Simulation summary

At the r²SCAN with HSE06 band edges level, C_Sb in FeNbSb [No. 216] (remark: further charges may be stable) shows a number of unpaired spins in charge state 0 of 1 and a number of unpaired spins in charge state -1 of 0.00.
At the r²SCAN+rVV10 with HSE06 band edges level, Rb vacancy in Rb2PtCl6 [Fm-3m] (remark: further charges may be stable) shows a number of unpaired spins in charge state 0 of 1 and a number of unpaired spins in charge state -1 of 0.00.
According to r²SCAN with HSE06 band edges, La_Ca in Ga₂Ca₃N₄ [No. 15] (8f site at (0.12, 0.36, 0.54)) (remark: further charges may be stable) has a number of unpaired spins in charge state +1 of 0.00 and a number of unpaired spins in charge state 0 of 1.
According to r²SCAN with HSE06 band edges, Ti_Mg in ordered Mg₀.₁₂₅Zn₀.₈₇₅Se [No. 216] (remark: further charges may be stable) has a number of unpaired spins in charge state +2 of 0.00, a number of unpaired spins in charge state +1 of 1 and a number of unpaired spins in charge state 0 of 2.
According to r²SCAN with HSE06 band edges, Vac_O in baddeleyite-type TiO₂ (4e site (0.44, 0.18, 0.65)) (remark: further charges may be stable) has a number of unpaired spins in charge state +2 of 0.00 and a number of unpaired spins in charge state +1 of 1.
At the r²SCAN with HSE06 band edges level, Al_N in Al₃O₃N [No. 166] shows a number of unpaired spins in charge state +4 of 0.00, a number of unpaired spins in charge state +2 of 0.00, a number of unpaired spins in charge state +1 of 1, a number of unpaired spins in charge state 0 of 0.00, a number of unpaired spins in charge state -1 of 1 and a number of unpaired spins in charge state -2 of 0.00.
According to r²SCAN+rVV10 with HSE06 band edges, interstitial H in CuTiPSe5 [P-1] has a number of unpaired spins in charge state +1 of 0.00, a number of unpaired spins in charge state 0 of 1 and a number of unpaired spins in charge state -1 of 0.00.
At the r²SCAN with HSE06 band edges level, Auᵢ in Au₂ZnF₈ [No. 14] shows a number of unpaired spins in charge state +2 of 1, a number of unpaired spins in charge state +1 of 0.00, a number of unpaired spins in charge state 0 of 1 and a number of unpaired spins in charge state -1 of 2.
At the r²SCAN with HSE06 band edges level, Fᵢ in cubic Y₃KF₁₀ shows a number of unpaired spins in charge state +1 of 2, a number of unpaired spins in charge state 0 of 1 and a number of unpaired spins in charge state -1 of 0.00.
At the r²SCAN with HSE06 band edges level, Sn on As's site in AgSnO(AsO4) [C2/c] (remark: further charges may be stable) shows a number of unpaired spins in charge state 0 of 1 and a number of unpaired spins in charge state -1 of 0.00.
According to r²SCAN with HSE06 band edges, Mo vacancy in Al2MoO6 [P42/mnm] has a number of unpaired spins in charge state +1 of 3, a number of unpaired spins in charge state 0 of 0.00, a number of unpaired spins in charge state -1 of 1 and a number of unpaired spins in charge state -2 of 0.00.
According to r²SCAN with HSE06 band edges, Ti on Al's site in kyanite (Al2SiO5) [P-1] (site 2i at 0.45 0.7 0.7) has a number of unpaired spins in charge state +1 of 0.00, a number of unpaired spins in charge state 0 of 1 and a number of unpaired spins in charge state -1 of 2.